Simulation summary

According to scalar-relativistic r2SCAN, the isolated neutral Cl–Bi diatomic system (zero of energy at infinitely separated atoms, lowest electronic state obtained) (remark: not checked against measurements) has an interaction energy (0.3 Å apart) of 8232.2 eV, an interaction energy (0.35 Å apart) of 5567.3 eV, an interaction energy (0.4 Å apart) of 3876.4 eV, an interaction energy (0.45 Å apart) of 2765.6 eV, an interaction energy (0.5 Å apart) of 2024.9 eV and an interaction energy (0.6 Å apart) of 1163.2 eV.
According to scalar-relativistic r2SCAN, the isolated neutral Y–In diatomic system (zero of energy at infinitely separated atoms, lowest electronic state obtained) (remark: not checked against measurements) has an interaction energy (2.2 Å apart) of 1.455 eV, an interaction energy (2.4 Å apart) of -0.225 eV and an interaction energy (2.6 Å apart) of -1.091 eV.
At the scalar-relativistic ωB97M-V level, the isolated neutral Be–Zn diatomic system (zero of energy at infinitely separated atoms, lowest electronic state obtained) (remark: not checked against measurements) shows an interaction energy (1.4 Å apart) of 6.695 eV, an interaction energy (1.5 Å apart) of 4.941 eV, an interaction energy (1.6 Å apart) of 3.710 eV, an interaction energy (1.8 Å apart) of 1.871 eV, an interaction energy (2 Å apart) of 0.916 eV and an interaction energy (2.2 Å apart) of 0.432 eV.
At the scalar-relativistic LDA level, the isolated neutral Si–Co diatomic system (zero of energy at infinitely separated atoms, lowest electronic state obtained) (remark: not checked against measurements) shows an interaction energy (0.5 Å apart) of 743.5 eV, an interaction energy (0.6 Å apart) of 427.7 eV, an interaction energy (0.7 Å apart) of 254.5 eV, an interaction energy (0.8 Å apart) of 147.5 eV, an interaction energy (0.9 Å apart) of 84.58 eV and an interaction energy (1 Å apart) of 48.79 eV.
At the scalar-relativistic r2SCAN level, an isolated neutral Sc–Sc atom pair (zero of energy at infinitely separated atoms, lowest electronic state obtained) (remark: not checked against measurements) shows an interaction energy (0.2 Å apart) of 8483.4 eV, an interaction energy (0.25 Å apart) of 5375.2 eV, an interaction energy (0.3 Å apart) of 3531.5 eV, an interaction energy (0.35 Å apart) of 2408.8 eV, an interaction energy (0.4 Å apart) of 1686.9 eV and an interaction energy (0.45 Å apart) of 1216.4 eV.
At the scalar-relativistic r2SCAN level, an isolated pair of neutral H and Nb atoms (lowest electronic state found, relative to the separate atoms) (remark: not checked against measurements) shows an interaction energy (0.05 Å apart) of 7832.8 eV, an interaction energy (0.07 Å apart) of 4904.6 eV, an interaction energy (0.1 Å apart) of 2874.4 eV, an interaction energy (0.125 Å apart) of 1996.8 eV, an interaction energy (0.15 Å apart) of 1449.7 eV and an interaction energy (0.2 Å apart) of 842.0 eV.
At the scalar-relativistic LDA level, the isolated neutral H–Ga diatomic system (zero of energy at infinitely separated atoms, lowest electronic state obtained) (remark: not checked against measurements) shows an interaction energy (0.6 Å apart) of 39.48 eV, an interaction energy (0.7 Å apart) of 23.29 eV, an interaction energy (0.8 Å apart) of 13.36 eV, an interaction energy (0.9 Å apart) of 7.068 eV, an interaction energy (1 Å apart) of 3.039 eV and an interaction energy (1.1 Å apart) of 0.467 eV.
At the scalar-relativistic CCSD(T) level, an isolated pair of neutral Lu and Ir atoms (lowest electronic state found, relative to the separate atoms) (remark: not checked against measurements; lacks spin-orbit coupling, which matters here) shows an interaction energy (1.1 Å apart) of 159.2 eV, an interaction energy (1.6 Å apart) of 7.868 eV, an interaction energy (1.8 Å apart) of -1.288 eV and an interaction energy (2 Å apart) of -4.382 eV.